Calculated properties

compound & case & method & remark & result \\
\hline
gaseous SnMe3I⁺ & doublet, cation of: iodotrimethyltin & ωB97X-D3(BJ) & - & center-to-ligand Sn-C separation 2.113 Å; tin–iodine distance 2.886 Å; narrowest C–Sn–C angle 118 degrees; maximum bond angle θ(C-Sn-C) 119 degrees; smallest C–Sn–I bond angle 94 degrees; largest angle subtended at Sn by C and I 100 degrees \\
clean Mo(110) & reaction butanal → C4H7O* + H* (by C-H scission), 1.12 nm² supercell & rev-vdW-DF2//r2SCAN+rVV10 & not checked against measurements & reaction energy with the products still adsorbed, referenced to the separated reactants -2.55 eV \\
Bi adatom on free-standing phosphorene & - & HSE06 & such sites, shapes and spins missed their lab check & out-of-plane height of Bi above the monolayer's outer atomic plane in the 0 charge state 1.88 Å; Bader charge of the Bi atom in charge state 0 0.28 e; μ$_{spin}$, net, at charge -1 0.0 μB; d$_{NN}$(Bi–P), q = -1 2.47 Å; out-of-plane height of Bi above the monolayer's outer atomic plane in the -1 charge state 1.82 Å; Bader charge of the Bi atom in charge state -1 0.14 e \\
Si–O bond-breaking reaction in aqueous OH⁻ etching of SiGe oxide, modeled by the Si(OH)$_{3}$-OGe(OH)$_{3}$ cluster & 3 additional explicit water molecules, 1 M etchant, associative mechanism & LC-ωPBE-D3(BJ)/SMD//B3LYP-D4 & this method missed its lab check & overall free-energy barrier ΔG‡ (25 °C, largest climb from the reactants or any earlier minimum) 47.2 kJ/mol; per-bond log10 TST rate (rate in s⁻¹) for 1 M etchant at T = 25 °C 4.5 \\